Computed values

According to Stillinger-Weber (force field), Zn2STe (#160) (+1.6% biaxial strain in (0001), no Poisson relaxation) has a min. optical phonon freq. at Γ (imag. as negative) of 84.66 cm⁻¹.
At the PET-OMAD-S (machine-learned potential) level, CsLaS2 (R-3m) (+1% biaxial strain in the (0001) plane) shows a min. optical phonon freq. at Γ (imag. as negative) of 54.58 cm⁻¹.
At the DFT-LDA level, GaInPAs (#160) shows a min. optical phonon freq. at Γ (imag. as negative) of 54.33 cm⁻¹.
According to SevenNet-l3i5 (machine-learned potential), AlCuNiCo (#119) has a min. optical phonon freq. at Γ (imag. as negative) of 180.7 cm⁻¹.